DFT results

## Fe2PdCo3Ni3 (P31m)
PBEsol results
spin polarization near the Fermi level: -65.69 %
largest local spin magnetic moment μ_spin: 2.619 μB
FeCoNi–PdCoNi mixing energy (P3m1 endmembers as reference): -4.038 meV per atom

## ScB12(001) surface (Fm-3m), 11.1 Å thick layer
optB88-vdW results
E_vac − EF: 5.69 eV

## Ga2Al2As3Bi (Pm), phosphorus atom occupying an arsenic lattice site (site 2 of 3), site fraction 1/12
PBEsol+D3 results
remark: doubtful: it includes the strain energy of another functional's geometry
substitutional energy: -0.09 eV

## RbKSn2O3 (R-3m), neutral antisite potassium on the rubidium sublattice, (0001) biaxial strain ε = +1% (indexed on the ordered crystal's axes), 28 atoms per cell
PBEsol results
mean radial displacement of the defect's first coordination shell (positive outward): -0.029 Å
maximum displacement of a host atom from its unrelaxed position: 0.029 Å